DFT results

Crystal  Symmetry  Theory  Small-sphere absorption in water over the 400–700 nm range [μm²/μm³]  Small-sphere absorption in water over the 700–1350 nm range [μm²/μm³]
Cu8Au4Ge  Pmm2  r²SCAN  22  2.1
TaWIr6  P4/mmm  r²SCAN  6.2  2.9
Cu4AgSb  F-43m  r²SCAN  16  2.5
HfPd2Au  P4/mmm  r²SCAN  12  6.5
Li2RhAl  F-43m  r²SCAN  23  4.8
SrZrP2  R-3m  r²SCAN  17  4.6
Sr3Ga2Ge2  C2/m  r²SCAN  15  6.4
Zr4N3S  P63/mmc  r²SCAN  28  3.2
SrPdCuGa  R3m  r²SCAN  38  4.0
La3Ni4Cu2  C2/m  r²SCAN  15  4.9
SrRu4Sn6  I-42m  r²SCAN  8.8  4.3
La3BiPO  P21/m  r²SCAN+rVV10  11  6.5